Calculated properties

According to r2SCAN+SOC, HfZrW2Ag2 (Imma, no. 74) has a density of states within about 0.4 eV of the Fermi level of 0.481 states/eV per atom.

According to MACE-MPA-0 (machine-learned potential), V5Ge (Cmmm) has a volume of 13.3 Å³/atom.

At the TASK level, the point defect Zr_Hf (site 2 of 2) in Hf2Pt2S3Se5 (P3m1, no. 156) (1/8 substitution) shows a calculated widest gap near the Fermi level of 0.674 eV and a calculated gap between filled and empty levels of 0.674 eV.

According to HISS, the (11-20) surface plane of YAgSe2 (P-3m1, no. 164) (film thickness 4.0 Å) has an electron affinity of 3.55 eV.

At the r²SCAN level, the point defect Sc_Mo in TaMoSi2C4 (P3m1, no. 156) (1/4 substitution) shows a substitution energy of -1.33 eV.

At the MACE-MPA-0 (machine-learned potential) level, the (10-10) surface of Au5Al (P-62m) (12.9 Å film) shows a surface energy of 0.77 J/m2.

At the HSE12s level, the (010) surface plane of NbW (Amm2, no. 38) (film thickness 11.2 Å) (remark: doubtful) shows a density of states within about 0.2 eV of the Fermi level of 0.799 states/eV per atom.

At the r²SCAN level, the (101) surface plane of Zr2Nb2Pd (I4/mmm, no. 139) (film thickness 13.1 Å) shows a density of states within about 0.2 eV of the Fermi level of 0.950 states/eV per atom.

At the HISS level, orthorhombic perovskite YScO3 shows a volume of 12.1 Å³/atom.

At the HSE06 level, NbNiAl2 (P4/mmm, no. 123) shows a density of states within about 0.2 eV of the Fermi level of 0.292 states/eV per atom and a mean Fermi velocity of 5.649 10⁵ m/s.

At the r²SCAN level, In3Al2GaSb6 (P31m, no. 157) shows an energy of formation of -0.22 eV/atom.

According to optPBE-vdW, the (100) surface plane of Cs2GeF2Cl4 (I4/mmm, no. 139) (film thickness 14.0 Å) has a calculated band gap of 3.13 eV.

According to r2SCAN+SOC, the (010) surface plane of Sc6SeS5 (C2/m, no. 12) (film thickness 11.0 Å) has a density of states within about 0.2 eV of the Fermi level of 0.386 states/eV per atom.

According to BEEF-vdW, a neutral Zn vacancy (site 2 of 4) in CdZnTe2 (P1) (32-atom cell, from the pure elements) (remark: doubtful: it includes the strain energy of another functional's geometry) has a defect formation energy of 2.03 eV.

According to PBEsol, the (0001) surface plane of IrCo (R-3m, no. 166) (film thickness 8.3 Å) has a work function of 5.59 eV.

According to LDA, NbMo2Pt (Ama2) has a density of states within about 0.2 eV of the Fermi level of 1.201 states/eV per atom.